## reaction Rh(acac)(cod)* → Rh(cyclo[CH2CH2CHCHCH2CHCHCH])(acac)* + H* on Rh(111) precovered with 10.2 Si per nm², 1.57 nm² cell, acac: acetylacetonate, cod: 1,5-cyclooctadiene
harmonic transition-state theory on optB88-vdW//rev-vdW-DF2 results
remark: the same calculation in rev-vdW-DF2 missed its lab check on clean surfaces' barriers; the barrier may be far too high, as the path may not begin at the reactant's lowest pose; the surface itself rearranges; only an estimate, as no saddle converged; may be too fast, as any rise to the separated fragments isn't counted
log10 of the probability of reaction per surface impingement from the gas at 300 °C: 0.0

## (0001) surface of fluorinated α-Al2O3, 15.3 F atoms/nm², ligand transfer F* + AlCl(CH3)2 → Cl* + AlF(CH3)2, which hands Cl to a top Al atom (originally bonded to 3 O and 3 F), lateral cell area of 1.37 nm²
ωB97M-V//r²SCAN+rVV10 results
remark: r2SCAN+rVV10 missed its lab check on barriers; a surface atom is also pulled from its site
intrinsic activation energy (relative to the adsorbed reactant): 1.37 eV
transition state energy with respect to the separated reactants: 0.94 eV
reverse barrier height referenced to the adsorbed products: 0.32 eV

## cleavage of cyclo[CH(SiCl2)CHCHCHCH]* into C5H5* and SiCl2* on the Si-terminated (10-11) facet of hexagonal-phase MoSi2
rev-vdW-DF2 results
remark: not checked against measurements
reaction energy relative to isolated adsorbed species, without coadsorbate interactions: 0.44 eV

## the reaction RuO4(g) + 1/3 (CH3)3CNH2(g) → Ru(s) + 4/3 CO2(g) + 1/3 NH3(g) + 4/3 H2O(g)
CCSD(T) with measured sublimation enthalpies results
ΔHr at 298 K: -6.39 eV

## gaseous MoOCl(OtBu), name: (tert-butoxo)chlorooxomolybdenum
binary-encounter-Bethe (BEB) theory on Hartree-Fock orbitals with an ωB97M-V threshold results
remark: not checked against measurements; Hartree-Fock's electronic state may differ from DFT's
total ionisation cross section σ_ion for 70 eV electrons: 19.3 Å²
total ionisation cross section σ_ion for 100 eV electrons: 19.2 Å²
total ionisation cross section σ_ion for 200 eV electrons: 15.7 Å²
total ionisation cross section σ_ion for 500 eV electrons: 9.46 Å²
total ionisation cross section σ_ion for 1000 eV electrons: 5.79 Å²

## amorphous In-Zn-O with In:Zn = 1:5, Zn atom (neighbours O at 1.97, 1.98 and 1.98 Å; nearest metal Zn at 2.79 Å; 1.88 Å from the defect) at an O vacancy (charge +1; the missing O was bonded to 4 Zn; nearest metals Zn at 1.9 Å, Zn at 1.9 Å, Zn at 2.0 Å, Zn at 2.1 Å and Zn at 3.5 Å)
HSE06 on r²SCAN geometries results
remark: a learned potential made the glass; it may ionize in a larger cell; this form is never the stable one in HSE06
spin-up minus spin-down s-electron count in the atomic PAW sphere: 0.043 electrons
p-orbital spin population in the atom's PAW sphere: 0.037 electrons
net spin of d character in the atom's projector augmented-wave sphere: 0.005 electrons

## an isolated pair of neutral Cl and Nb atoms, lowest electronic state found, classical scattering by the repulsive part of the potential, by centre-of-mass energy
scalar-relativistic PBE0 results
remark: not checked against measurements
σm at 100 eV: 3.98 Å²
σm at 300 eV: 2.42 Å²
σm at 1000 eV: 1.21 Å²
σm at 3000 eV: 0.580 Å²

## gaseous Ga(vinyl)2, name: divinylgallium
r²SCAN-D4//ωB97X-D3(BJ) results
remark: not checked against measurements
vertical ionization energy: 7.22 eV
first adiabatic ionization energy: 6.10 eV
EA (vertical): 0.65 eV
adiabatic electron affinity Eea: 1.19 eV
vertical photodetachment energy of the anion: 1.56 eV

## Si_db (back-bonded to three O) near the interface of a nitrided SiO2 film on a Si(001) substrate, 5.9 Å deep in a-SiO2, measured from interface 1
HISS results
remark: one site in one model; the same calculation in HSE06 missed its lab check
defect effective U parameter centered on charge state 0: 1.86 eV

## slab of Pca2_1 HfO2(111) in contact on both sides with the (111) surface of short-circuited platinum electrodes, tFE = 6 cation layers, Pt (fcc) strained to the FE, abrupt interfaces, single domain, P referenced to Fm-3m fluorite
TASK on r²SCAN+rVV10 geometries results
remark: the same calculation in HSE06 missed its lab check; an electrode reconstructed
electron barrier height for polarization directed away from the interface: 3.28 eV
Schottky barrier for electrons ΦBn (P toward the contact): 3.40 eV
hole barrier Φh at the interface with negative bound polarization charge: 2.55 eV
hole barrier height for polarization directed toward the interface: 2.43 eV

## the gas-phase ion-pair formation e⁻ + OsOCl4 → OsOCl3⁺ + Cl⁻ + e⁻
B2GP-PLYP-D3(BJ)//ωB97X-D3(BJ) results
remark: not checked against measurements
reaction threshold energy from thermochemistry at 0 K: 8.10 eV

## the gas-phase ion-pair formation e⁻ + SnH3(SH) → SnH2(SH)⁺ + H⁻ + e⁻
r²SCAN-D4//ωB97X-D3(BJ) results
remark: not checked against measurements
reaction threshold energy from thermochemistry at 0 K: 9.67 eV

## SiC [P63mc], one Ga atom replacing Si at a (6,2) stacking fault (double Shockley type) on the (0001) plane, 4H, Zhdanov symbol read toward the Si-face, q = -1, referenced to its hexagonal site in bulk on the low-energy side of the polar stacking fault
HSE06 on r²SCAN geometries (VASP) results
remark: not checked against measurements; uncertain by about 0.01 eV from the potential step across the fault
E_site (cubic stacking, 0.9 Å from the fault midplane toward the anion face): 0.215 eV
site energy ΔE in a cubic stacking environment, 1.6 Å from the centre of the planar defect towards the cation-terminated face: 0.148 eV
site energy ΔE in a cubic stacking environment, 4.1 Å from the centre of the planar defect towards the cation-terminated face: 0.077 eV

## dried amorphous SiO2 surface exposing strained Si sites (free OH density 1.4 nm⁻²), reaction Ge2H6 → GeH2(GeH3)* + H* (opening one of the surface's Si-O bonds), lateral cell area: 1.45 nm²
rev-vdW-DF2//r²SCAN+rVV10 results
remark: r2SCAN+rVV10 missed its lab check on barriers; one patch of a glass that a learned potential made; the slab has a lower form
Ea from the adsorbed state: 0.58 eV
ETS relative to the separated reactants: 0.11 eV

## isolated system of one neutral titanium atom and one neutral hafnium atom, lowest-energy state found, zero impact parameter, as a function of c.m. collision energy
scalar-relativistic PBE0 results
remark: not checked against measurements
apsis of the collision at 300 eV: 0.834 Å
apsis of the collision at 1000 eV: 0.614 Å
apsis of the collision at 3000 eV: 0.4405 Å

## interfacial Mg in the Ru(0001)/β-Si3N4(0001) coincidence-lattice supercell, Γ = 1/1.58 atoms/nm², 25:3 interface supercell, twisted by 30°, Si3N4 lattice strained 2.6% and 2.6%
DFT (PBEsol) results
remark: the same calculation in r2SCAN missed its lab check; an idealized interface, with no sites tried inside the Si3N4
change in ideal work of separation per segregant atom, Rice-Wang thermodynamic model, segregant on the Ru fracture surface (negative if embrittling): 0.09 eV

## MoO(OH)F2 adsorbate on Mo(110)
rev-vdW-DF2 results
minimum Mo(ads)-Mo(surf) bond distance: 2.50 Å
shortest adsorbate-to-substrate F–Mo bond distance: 2.21 Å
shortest adsorbate-to-substrate O–Mo bond distance: 2.05 Å
d_max(Mo-F) within the adsorbate: 2.07 Å
internal Mo-O bond length of the adsorbate: 2.11 Å
internal O-H bond length of the adsorbate: 0.98 Å

## amorphous Al2SiO5 with one added Ru atom, q = +2, midgap Fermi level, mean over the most stable site in each supercell
HSE06 on r²SCAN geometries results
remark: not checked against measurements; a learned potential made the glass
solution energy referenced to the isolated Ru atom: -2.07 eV

## bare W(110) surface, Hf(NO3)4 adsorbed on a full inhibitor layer of (dimethylamino)trimethylsilane (bound by SiMe3(NMe2) → SiC5H14N* + ½ H2; 2.0 per nm²), lateral cell area: 1.48 nm²
r²SCAN+rVV10 results
remark: not checked against measurements; the adsorbed precursor is ionized, so this holds only at about one per cell
molecular adsorption energy, E(surface + molecule) − E(surface) − E(molecule): -1.11 eV

## Mo vacancy on Al/Mo-terminated A15 Mo3Al(211), lowest-energy termination, no surface reconstruction
DFT (PBEsol) results
remark: the same calculation in r2SCAN missed its lab check on pure metals' adatoms; a lower path may exist; this ideal face wouldn't be stable in equilibrium
migration barrier parallel to [01-1]: 3.41 eV
activation energy for diffusion along [01-1] (formation + migration), stoichiometric crystal at 300 °C: 3.72 eV

## aqueous reaction Si(NHSiH3)3-NH2 + H3PO4 + H3O⁺ (Si–N cleavage, silicon nitride cluster model), 3 additional explicit water molecules, 1 M preassociated etchant, associative pathway
LC-ωPBE-D3(BJ)/SMD//B3LYP-D4 results
remark: this method missed its lab check; ωB97M-V's Si-N barriers are far below those from measured etch rates
largest free energy barrier at 25 °C measured from the reactants or any preceding minimum: 19.3 kJ mol⁻¹
log10 of the Eyring rate constant per bond (s⁻¹) at 25 °C and 1 M preassociated etchant: 9.4

## Sb on the Si site at the (101) twin boundary in C54 TiSi2, solute on the silicon site, offset 2.1 Å from the boundary plane, 0.80 nm² of GB area per solute, lattice constants a < b < c
r2SCAN meta-GGA results
remark: not checked against measurements
E_seg vs. substitutional solute in bulk TiSi2 (E_seg < 0: segregation favored): 0.31 eV

## hydroxylated monoclinic ZrO2 (-111) surface with a bridging OH density of 4.5 nm⁻², HfCl4 adsorbed on a full inhibitor layer of (dimethylamino)trimethylsilane (bound by SiMe3(NMe2) + H* → SiC3H9* + C2H7N; 3.0 per nm²), lateral cell area: 1.33 nm²
transition-state theory on HSE06-D3(BJ)//r²SCAN+rVV10 results
remark: not checked against measurements; with estimated vibrations
log10(k_des/s⁻¹) for molecular desorption at 150 °C: 12.2

## ZrPtGe [Pnma], r2SCAN structure, axes b < a < c
HSE06 hybrid DFT results
remark: its Fermi surface is small, so slight doping could change this greatly
areal ballistic conductance for transport normal to the (111) plane: 0.0450 ×10¹⁵ S/m²